DFT results

scalar-relativistic r2SCAN gives an isolated pair of neutral B and W atoms (lowest electronic state found, positive if the W end is positive) a permanent dipole moment (PDM) at R = 0.45 Å of 1.30 D, a permanent dipole moment (PDM) at R = 0.5 Å of 1.45 D, a permanent dipole moment (PDM) at R = 0.6 Å of 1.98 D, a permanent dipole moment (PDM) at R = 0.7 Å of 2.53 D, a permanent dipole moment (PDM) at R = 0.8 Å of -0.17 D and a permanent dipole moment (PDM) at R = 0.9 Å of -0.24 D.

scalar-relativistic r2SCAN predicts that a pair of neutral Si and Hg atoms in vacuum (for the lowest state found, signed by the polarity of the mercury end) has a permanent dipole moment (PDM) at R = 0.6 Å of 1.60 D, a permanent dipole moment (PDM) at R = 0.7 Å of 2.56 D, a permanent dipole moment (PDM) at R = 0.8 Å of 3.51 D, a permanent dipole moment (PDM) at R = 0.9 Å of 1.22 D, a permanent dipole moment (PDM) at R = 1 Å of -1.06 D and a permanent dipole moment (PDM) at R = 1.1 Å of -0.32 D.

ωB97X-D3(BJ) gives gaseous BBr2SiH3 a dipole moment of 0.44 D.

scalar-relativistic r2SCAN gives an isolated pair of neutral N and Cr atoms (lowest electronic state found, positive if the Cr end is positive) a permanent dipole moment (PDM) at R = 0.35 Å of -1.28 D, a permanent dipole moment (PDM) at R = 0.4 Å of -1.57 D, a permanent dipole moment (PDM) at R = 0.45 Å of -2.10 D, a permanent dipole moment (PDM) at R = 0.5 Å of -2.70 D, a permanent dipole moment (PDM) at R = 0.6 Å of -2.94 D and a permanent dipole moment (PDM) at R = 0.7 Å of -3.03 D.

scalar-relativistic r2SCAN predicts that a pair of neutral Be and Sr atoms in vacuum (for the lowest state found, signed by the polarity of the strontium end) has a permanent dipole moment (PDM) at R = 2.4 Å of 2.70 D, a permanent dipole moment (PDM) at R = 2.6 Å of 3.27 D, a permanent dipole moment (PDM) at R = 2.8 Å of 1.61 D and a permanent dipole moment (PDM) at R = 3 Å of 1.62 D.

PBE0-D3(BJ) gives gaseous AlF3(PH3) a dipole moment of 5.70 D, an energy of the highest occupied molecular orbital of -9.91 eV, a calculated E_gap (HOMO-LUMO) of 8.99 eV, a zero-point vibrational energy (ZPVE) of 91.2 kJ mol⁻¹, a S⦵(298 K) of 357 J/(mol K) and a harmonic vibrational frequency of the most intense IR band of 889 cm-1.

ωB97X-D3(BJ) gives gaseous Cu(SiH3)(dmap) (dmap: 1-dimethylamino-2-propoxide) a dipole moment of 4.93 D.

scalar-relativistic r2SCAN gives an isolated pair of neutral Zn and Xe atoms (lowest electronic state found, positive if the Xe end is positive) a permanent dipole moment (PDM) at R = 0.7 Å of 2.82 D, a permanent dipole moment (PDM) at R = 0.8 Å of 0.84 D, a permanent dipole moment (PDM) at R = 0.9 Å of 1.78 D, a permanent dipole moment (PDM) at R = 1 Å of 3.04 D, a permanent dipole moment (PDM) at R = 1.1 Å of 3.95 D and a permanent dipole moment (PDM) at R = 1.2 Å of 4.50 D.

ωB97X-D3(BJ) predicts that gaseous Y(SiH3)Cl2 has a dipole moment of 0.87 D.

ωB97M-V without VV10//ωB97X-D3(BJ) predicts that gaseous InCl(OtBu) (name: (tert-butoxo)chloroindium) has a dipole moment of 3.83 D.

scalar-relativistic r2SCAN predicts that a pair of neutral Ar and Rb atoms in vacuum (for the lowest state found, signed by the polarity of the rubidium end) has a permanent dipole moment (PDM) at R = 0.2 Å of 1.32 D, a permanent dipole moment (PDM) at R = 0.25 Å of 0.88 D, a permanent dipole moment (PDM) at R = 0.3 Å of 0.55 D, a permanent dipole moment (PDM) at R = 0.35 Å of 0.06 D, a permanent dipole moment (PDM) at R = 0.4 Å of 0.04 D and a permanent dipole moment (PDM) at R = 0.45 Å of 0.40 D.

ωB97M-V without VV10//ωB97X-D3(BJ) gives gaseous ZrHCl (name: chlorohydridozirconium) a dipole moment of 2.94 D.

scalar-relativistic r2SCAN gives a pair of neutral Ni and Au atoms in vacuum (for the lowest state found, signed by the polarity of the gold end) a permanent dipole moment (PDM) at R = 0.35 Å of -2.14 D, a permanent dipole moment (PDM) at R = 0.4 Å of -1.30 D, a permanent dipole moment (PDM) at R = 0.45 Å of 0.08 D, a permanent dipole moment (PDM) at R = 0.5 Å of 1.28 D, a permanent dipole moment (PDM) at R = 0.6 Å of 1.38 D and a permanent dipole moment (PDM) at R = 0.7 Å of 2.07 D.

ωB97M-V without VV10//ωB97X-D3(BJ) gives gaseous GeMe3(OH) (name: hydroxytrimethylgermane) a dipole moment of 1.81 D.

scalar-relativistic r2SCAN gives a pair of neutral Be and Si atoms in vacuum (for the lowest state found, signed by the polarity of the silicon end) a permanent dipole moment (PDM) at R = 0.25 Å of -0.37 D, a permanent dipole moment (PDM) at R = 0.3 Å of -0.35 D, a permanent dipole moment (PDM) at R = 0.35 Å of -0.08 D, a permanent dipole moment (PDM) at R = 0.4 Å of 0.16 D, a permanent dipole moment (PDM) at R = 0.45 Å of 0.33 D and a permanent dipole moment (PDM) at R = 0.5 Å of 0.43 D.

ωB97X-D3(BJ) predicts that gaseous Ta(C2H5)I4 has a dipole moment of 1.39 D.

PBE0-D3(BJ) gives gaseous Cu(nacnac)(py) (nacnac: N,N'-dimethyl-2,4-pentanediiminato, py: pyridine) a dipole moment of 4.40 D, an energy of the highest occupied molecular orbital of -4.64 eV, a calculated E_gap (HOMO-LUMO) of 3.23 eV, a zero-point vibrational energy (ZPVE) of 745.8 kJ mol⁻¹, a S⦵(298 K) of 561 J/(mol K) and a harmonic vibrational frequency of the most intense IR band of 1543 cm-1.

ωB97M-V without VV10//ωB97X-D3(BJ) predicts that gaseous SnMe3(OMe) (name: methoxotrimethyltin) has a dipole moment of 2.00 D.

rev-vdW-DF2 gives gaseous Y(C5Me5)2(allyl) (from the crystal with space group P21/c, 4 formula units per primitive cell) a dipole moment of 1.56 D and a mean Y–C bond distance of 2.645 Å.

PBE0-D3(BJ) predicts that gaseous Ru(CO)3 has a dipole moment of 2.65 D, an energy of the highest occupied molecular orbital of -6.51 eV, a calculated E_gap (HOMO-LUMO) of 3.43 eV, a zero-point vibrational energy (ZPVE) of 64.8 kJ mol⁻¹, a S⦵(298 K) of 365 J/(mol K) and a harmonic vibrational frequency of the most intense IR band of 2071 cm-1.

ωB97M-V without VV10//ωB97X-D3(BJ) gives gaseous TiMeF (name: fluoro(methyl)titanium) a dipole moment of 2.63 D.

rev-vdW-DF2 gives gaseous Ir(C15H23Si2)(cod) (C15H23Si2 has SMILES C[Si](C)(C)c1cc([Si](C)(C)C)[c-]2ccccc12) (from the crystal with space group P21/c, 4 formula units per primitive cell, hypothetical packing copied from the Co analogue) a dipole moment of 0.24 D and a mean Ir–C bond distance of 2.209 Å.

ωB97M-V without VV10//ωB97X-D3(BJ) gives gaseous VOCl3 (name: trichlorooxovanadium) a dipole moment of 0.43 D.

ωB97M-V without VV10//ωB97X-D3(BJ) predicts that gaseous Ga(NMe3) (name: (trimethylamine)gallium) has a dipole moment of 4.01 D.

ωB97M-V without VV10//ωB97X-D3(BJ) gives gaseous CBr3I (name: tribromoiodomethane) a dipole moment of 0.33 D.

ωB97X-D3(BJ) predicts that gaseous Rh(EtCp) has a dipole moment of 1.50 D.

ωB97X-D3(BJ) gives gaseous W(cyclo[NSiH2NHSiH2])Cl4 a dipole moment of 5.73 D.

ωB97M-V without VV10//ωB97X-D3(BJ) predicts that gaseous SiCl3(OAc) (name: (acetato)trichlorosilane) has a dipole moment of 2.52 D.

scalar-relativistic r2SCAN gives an isolated pair of neutral Nb and In atoms (lowest electronic state found, positive if the In end is positive) a permanent dipole moment (PDM) at R = 2.4 Å of -1.13 D.

scalar-relativistic r2SCAN predicts that a pair of neutral Al and Bi atoms in vacuum (for the lowest state found, signed by the polarity of the bismuth end) has a permanent dipole moment (PDM) at R = 1.2 Å of -0.39 D, a permanent dipole moment (PDM) at R = 1.3 Å of -0.55 D, a permanent dipole moment (PDM) at R = 1.4 Å of -0.74 D, a permanent dipole moment (PDM) at R = 1.5 Å of -0.95 D, a permanent dipole moment (PDM) at R = 1.6 Å of -1.18 D and a permanent dipole moment (PDM) at R = 1.8 Å of -1.61 D.

PBE0-D3(BJ) gives gaseous Y(NMe2)3 a dipole moment of 0.42 D, an energy of the highest occupied molecular orbital of -5.44 eV, a calculated E_gap (HOMO-LUMO) of 4.24 eV, a zero-point vibrational energy (ZPVE) of 634.8 kJ mol⁻¹, a S⦵(298 K) of 531 J/(mol K) and a harmonic vibrational frequency of the most intense IR band of 2944 cm-1.

PBE0-D3(BJ) predicts that gaseous SrCl2 has a dipole moment of 4.29 D, an energy of the highest occupied molecular orbital of -7.93 eV, a calculated E_gap (HOMO-LUMO) of 5.83 eV, a zero-point vibrational energy (ZPVE) of 3.7 kJ mol⁻¹, a S⦵(298 K) of 307 J/(mol K) and a harmonic vibrational frequency of the most intense IR band of 317 cm-1.